Calculated properties

## CdHgTe$_{2}$ (P$\bar{4}$m2)
r2SCAN results
E$_{mix}$ (ref. CdTe and HgTe, both F$\bar{4}$3m): 5.046 meV/atom

## CdHg$_{3}$Te$_{4}$ (P$\bar{4}$3m)
PBEsol+D3(BJ) results
E$_{mix}$ (ref. CdTe and HgTe, both F$\bar{4}$3m): 2.976 meV/atom